First-principles data

compound; space group; functional; result
tetragonal Ag2NaPO4; I-42m, #121; r2SCAN; mean electron mass 0.44 electron masses
monoclinic NaP2Po; P2_1/m, #11; r²SCAN+rVV10; energy of formation -0.35 eV per atom
orthorhombic FeCr3B2; Fmm2, #42; r2SCAN; "nearest neighbours (B–B) 2.11 Å; nearest neighbours (Cr–B) 2.17 Å; nearest neighbours (Fe–B) 2.17 Å"
NiAuSn2; Pmmn; r2SCAN; "interband ε2 (0.5 eV) 71; interband ε2 (0.75 eV) 58; interband ε2 (1 eV) 48; interband ε2 (1.25 eV) 37; interband ε2 (1.5 eV) 26; interband ε2 (2 eV) 19"